Simulation summary

An O atom (bonded to 3 Ga; 3.65 Å from the defect) at an O vacancy (charge +2; the missing O was bonded to 1 In and 2 Ga; nearest metals Ga at 2.1 Å, Ga at 2.3 Å, In at 2.4 Å, Ga at 3.1 Å and Ga at 3.2 Å) in amorphous indium gallium oxide with an atomic In:Ga ratio of 1:5 was studied in DFT-r2SCAN (remark: such values missed their lab check; a learned potential made the glass; includes a lasting rearrangement of the glass), where its NQCC C_Q for ¹⁷O equals 6.40 MHz and its quadrupole asymmetry parameter η equals 0.24.

Within HSE06 on r²SCAN geometries, an O atom (bonded to 3 In; 2.69 Å from the defect) at interstitial H (charge +1; as a hydroxyl; nearest metals In at 2.6 Å, In at 2.7 Å, In at 2.8 Å, In at 2.9 Å and In at 3.1 Å) in amorphous In-Zn oxide (In:Zn = 5:1) (remark: such values missed their lab check; a learned potential made the glass) is found to have a NQCC C_Q for ¹⁷O of 5.36 MHz.